single vanadium atom on free-standing graphene with a divacancy whose 4 rim carbons each carry one H by HSE06+rVV10 on r2SCAN+rVV10 geometries (remark: not checked against measurements; assumes that the spin changes freely; leaving the opening costs more) → E<sub>b</sub> for penetration through the sheet, from the landing site 0.74 eV
clean (0001) facet of Co, reaction HfCl4 → HfCl3* + Cl* at a full inhibitor layer of ethanol (bound by EtOH → C2H5O* + ½ H2; 5.4 per nm²), 1.47 nm² surface unit cell by r2SCAN+rVV10 (remark: not checked against measurements; the inhibitors move aside, over an unknown barrier; the top may be a constrained point on the way into the layer) → TS energy relative to separated reactants -0.05 eV, shift of the transition-state energy by the inhibitor, inhibited less uninhibited surface, each at its best site 2.02 eV